[ωB97X-D3(BJ)] an intermediate of the gas-phase ligand exchange GaH(CH3)2 + BH3 → GaH2(CH3) + BH2CH3, singlet, with both the old and the new bonds: B–C distance (bond formed in the reaction) = 1.69 angstrom, MBO of the B–C bond that forms in the reaction = 0.86